Within a calculation of effective masses (r2SCAN on HSE06's structure, without spin-orbit coupling), Zn4Ta2O9 in P-3c1 is found to have a m*e along the lightest axis of 0.46 m_e, a m*e along the heaviest axis of 0.85 m_e, an electron density-of-states effective mass of 0.55 m_e, an energy of the next band above the CBM at the same k-point, relative to the CBM of 0.51 eV, a smallest splitting between the lowest and next conduction bands near the conduction band minimum of 0.24 eV and an absolute CBM offset between spin channels of 0.00 eV. Within DFT (r2SCAN), PtAl7W12O48 in P1 is found to have a volume per atom of 16 Å^3/atom.